Simulation summary

NiVFeO₄ [#9] was studied in PBE+U, where its lattice parameter a equals 8.466 Å, its cell length b equals 8.577 Å, its cell length c equals 5.996 Å and its lattice parameter β (conventional cell) equals 134.4 °. InFeO₃ [#167] was studied in DFT (PBEsol), where its density ρ equals 7.131 g/cm^3, its mean nearest-neighbour (NN) spacing equals 1.967 Å, its lattice parameter a equals 5.302 Å, its cell length c equals 12.55 Å and its mean bond length between the Fe site and its 6 nearest neighbours equals 1.935 Å.